With the bands' velocities (r2SCAN, with PBEsol's spin-orbit correction), we obtain for Sc2BiSe (R-3m) a plasma frequency (r2SCAN, with any SOC correction) of 3.58 eV.

Calculations on HfY2N2 (Immm) with the bands' velocities (r2SCAN, with PBEsol's spin-orbit correction) yield a plasma frequency (r2SCAN, with any SOC correction) of 4.32 eV.

Calculations on Ta4Mo3 (C2/m) with the bands' velocities (r2SCAN, with PBEsol's spin-orbit correction) yield a plasma frequency (r2SCAN, with any SOC correction) of 6.00 eV.

Calculations on W7Ta (P4/mmm) with the bands' velocities (r2SCAN, with PBEsol's spin-orbit correction) yield a plasma frequency (r2SCAN, with any SOC correction) of 5.84 eV.

With the bands' velocities (r2SCAN, with PBEsol's spin-orbit correction), we obtain for Al3Hf2 (Fdd2) a plasma frequency (r2SCAN, with any SOC correction) of 3.38 eV.

Calculations on W2B (I4/m) (spin-orbit: if heavy) with the bands' velocities (r2SCAN, with PBEsol's spin-orbit correction) yield a plasma frequency (r2SCAN, with any SOC correction) of 4.91 eV.

Calculations on ZnHf2N (Cmcm) with the bands' velocities (r2SCAN, with PBEsol's spin-orbit correction) yield a plasma frequency (r2SCAN, with any SOC correction) of 3.37 eV.

With the bands' velocities (r2SCAN, with PBEsol's spin-orbit correction), we obtain for PbSc3C (Pm-3m) a plasma frequency (r2SCAN, with any SOC correction) of 2.92 eV.

With the bands' velocities (r2SCAN, with PBEsol's spin-orbit correction), we obtain for YMg2Pt (Cmcm) a plasma frequency (r2SCAN, with any SOC correction) of 3.24 eV.

With the bands' velocities (r2SCAN, with PBEsol's spin-orbit correction), we obtain for CaTh4Bi5 (Immm) a plasma frequency (r2SCAN, with any SOC correction) of 3.05 eV.

Calculations on Sc3BiTe2 (R-3m) (spin-orbit: if heavy) with the bands' velocities (r2SCAN, with PBEsol's spin-orbit correction) yield a plasma frequency (r2SCAN, with any SOC correction) of 2.87 eV.

Calculations on La2SbO (P4/nmm) with the bands' velocities (r2SCAN, with PBEsol's spin-orbit correction) yield a plasma frequency (r2SCAN, with any SOC correction) of 3.22 eV.